First-principles data

When HfCp(NH) adsorbed on Hf/N-terminated HfN(100) is calculated with rev-vdW-DF2 (remark: the program warned about an electronic state), the Hf-N bond length within the adsorbate is 2.00 Å.